First-principles data

WSeTe [Pmmn], sheet, 2 layers by rVV10 => ionization potential 4.9 eV
thortveitite-type scandium pyrogermanate, tungsten substitutional on germanium (W_Ge), 1 of 6 replaced by r²SCAN => total magnetic moment per cell 2 μB
Al2Ir3Ta [P4/mmm], indium substitutional on aluminum (In_Al), 1 of 8 replaced by LDA => density of electronic states g(E) within roughly 0.4 eV on either side of the Fermi level 0.314 states/eV per atom
AuCuSn [F-43m], (110) surface, thickness t = 6.4 Å by TM (remark: doubtful: it includes the strain energy of another functional's geometry) => specific surface energy 1.1 J/m²
4Hc-tantalum diselenide [P6_3mc], cadmium substitutional on tantalum (Cd_Ta) (site 1 of 2), 1 of 12 replaced by optB88-vdW (remark: doubtful: it includes the strain energy of another functional's geometry) => substitution energy 2.9 eV
Ga3In3STe5 [Cm] by rVV10 => calculated band-gap energy 0.3 eV
MoTa2 [P-3m1] by r²SCAN => lattice constant a 4.600 angstrom, cell length c 5.596 angstrom
Bi3Y4 [I-43d], cadmium substitutional on bismuth (Cd_Bi), 1 of 12 replaced by optB88-vdW => density of electronic states g(E) within roughly 0.4 eV on either side of the Fermi level 0.919 states/eV per atom
Sr8AuP5 [I-4], Se substituting for P (site 2 of 2), 1 in 10 by B1WC => calculated widest band gap in the vicinity of the Fermi level 1.071 eV, total magnetic moment per cell 1 μB, highest spin moment of any atom 0.050 μB
Br4Cl2ReTl2 [C2/m], (110) surface, thickness t = 11.5 Å by SCAN+rVV10 (remark: not the ground state) => conduction band minimum below the vacuum level 4.7 eV
ordered inverse spinel magnesium orthotitanate, hafnium substitutional on titanium (Hf_Ti), 1 of 4 replaced by vdW-DF-C09 => calculated widest band gap in the vicinity of the Fermi level 3.550 eV, calculated E_LUMO − E_HOMO 3.550 eV
alpha-Sn [Fd-3m], Mo substituting for Sn, 1 in 32 by MS0 (remark: doubtful) => spin polarization near EF 19.35 %
AlCa2MnO5 [Ima2], chlorine substitutional on oxygen (Cl_O) (next to 2 Al), 1 of 20 replaced by r²SCAN (remark: doubtful: two programs disagree under PBEsol) => spin polarization near EF 99.98 %
CHf3N4Zr2 [R3m], neutral hafnium-site vacancy (V_Hf) (site 3 of 3), supercell of 30 atoms by HSE06 => density of electronic states g(E) within roughly 0.4 eV on either side of the Fermi level 0.178 states/eV per atom
cubic perovskite BaNbO3 by r²SCAN => density of electronic states g(E) within roughly 0.4 eV on either side of the Fermi level 0.254 states/eV per atom
IrF4 (iridium tetrafluoride) [Fdd2] by PBEsol => calculated band-gap energy 0.0 eV